When a polycrystalline bcc Mo interconnect line with a 1 nm nonconducting liner (trench twice as deep as wide, 295 K, diffuse walls, grain length three times the conductor's width) is calculated with r2SCAN + a Boltzmann-Landauer line model (remark: not checked against measurements; some of the line model's inputs missed their lab checks; the grain boundaries' resistance may not be converged), the line resistance per unit length at 12 nm trench width is 557 Ω/μm. When a polycrystalline C11b MoSi2 interconnect line with no liner (AR = 2 (depth/width), T = 295 K, fully diffuse walls (p = 0), grain size equal to line width) is calculated with PBEsol + a Boltzmann-Landauer line model (remark: not checked against measurements; some of the line model's inputs missed their lab checks; the grain boundaries' resistance may depend on the cell; the grain boundaries' resistance may not be converged), the line resistance per unit length at 8 nm trench width is 29300 Ω/μm, the line resistance per unit length at 10 nm trench width is 15200 Ω/μm, the line resistance per unit length at 15 nm trench width is 4610 Ω/μm, the line resistance per unit length at 20 nm trench width is 1990 Ω/μm and the line resistance per unit length at 50 nm trench width is 145 Ω/μm.